Q: What does GGA-PBE give for Ge3 Hf1 O8 [Cmmm]?
A: The formation energy is -2.03 eV per atom.